formula  symmetry  system  measured  theory  remark  result
MoSnS₄  Pmmn  -  -  PBE+D3(BJ)  -  formation energy from the elements -0.4 eV per atom
Zn₄MgO₅  C2/m  Ni(Zn) (site 1 of 2), 1-in-12 replacement  -  DFT (PBEsol)  -  lattice parameter a 9.949 Å; b-axis length 3.007 Å; length of lattice vector c 7.353 Å; average of the 6 shortest interatomic distances from the doping site 2.108 Å; atomic volume change ΔΩ/Ω0 -0.569 %
HfO2  P42/nmc  (100) surface, 8.9 Å film  bulk HfO2 (phase not stated): smallest direct gap = 5.9 eV  HSE06@PBE  -  computed lowest direct bandgap 4.953 eV
B20 AlPt  -  Zn(Al), 1-in-16 replacement  -  DFT (PBE)  doubtful  density of states N(E) averaged over approximately EF ± 0.4 eV 0.245 states/eV per atom